Computed values

Task: estimate the SevenNet-0+D3(BJ) (machine-learned potential) result for a Te-for-In substitution in thortveitite-type indium pyrosilicate (1 out of 10).
Answer: substitution energy 2.76 eV

Task: estimate the PBEsol result for Fe$_{2}$Co$_{3}$Ge(10-10) (#164) (10.3-Å-thick slab).
Answer: work function 4.38 eV